Simulation summary

- ordered BaZr0.5Ti0.5O3 [#99], F substituting for O (next to 1 Ti), on 1 of 24 sublattice sites: HSE03 (remark: doubtful) net spin magnetization integrated over the cell 0.250 Bohr magnetons, largest atomic spin magnetic moment 0.087 Bohr magnetons
- RbCl [Cmmm], S substituting for Cl, under -1.2% of biaxial strain in the (110) plane, 1 in 16: PBEsol+D3(BJ) net spin magnetization integrated over the cell 1 Bohr magnetons, largest atomic spin magnetic moment 0.848 Bohr magnetons
- ordered Rb0.5Na0.5HO [#6], F substituting for O (5-fold site), (001) biaxial strain ε∥ = +1% (ordered-cell indexing), 25% F: PBEsol (remark: doubtful: the moment doesn't fit the electron count, so bands are partly filled on this k-mesh) net spin magnetization integrated over the cell 0.804 Bohr magnetons, largest atomic spin magnetic moment 0.049 Bohr magnetons
- Ge3Si4 [#160], P substituting for Si (site 3 of 8), 4.17% P-doped: r2SCAN (remark: doubtful) net spin magnetization integrated over the cell 0.250 Bohr magnetons, largest atomic spin magnetic moment 0.018 Bohr magnetons
- GeSiO4 [Pc], neutral Si vacancy, 24-atom cell: PBE+D3(BJ) net spin magnetization integrated over the cell 4 Bohr magnetons, largest atomic spin magnetic moment 0.971 Bohr magnetons
- TiO2 (titanium(IV) oxide) [#152], Nb substituting for Ti, on 1 of 9 sublattice sites: PBE (remark: doubtful) net spin magnetization integrated over the cell 0.000 Bohr magnetons, largest atomic spin magnetic moment 0.000 Bohr magnetons
- GaAlSeS [P3m1], Ge substituting for Ga (next to 1 Ga and 3 S), 1 in 8: PBE+D3 (remark: doubtful: the moment doesn't fit the electron count, so bands are partly filled on this k-mesh) net spin magnetization integrated over the cell 0.556 Bohr magnetons, largest atomic spin magnetic moment 0.086 Bohr magnetons
- AlGaN2 [P-4m2], neutral Al vacancy, 32-atom cell: r2SCAN (remark: doubtful: the cell, or its vacuum, may be too small for this result) net spin magnetization integrated over the cell 1 Bohr magnetons, largest atomic spin magnetic moment 0.355 Bohr magnetons